Formula & Symmetry & Theory & Density of states within about 0.4 eV of the Fermi level [states/eV per atom] \\
\hline
Ge3Si4C3 & Cm, no. 8 & PBEsol & 0.162 \\